Task: estimate the r2SCAN result for lead uranate [Pbcm, orthorhombic].
Answer: E_form -2.7 eV per atom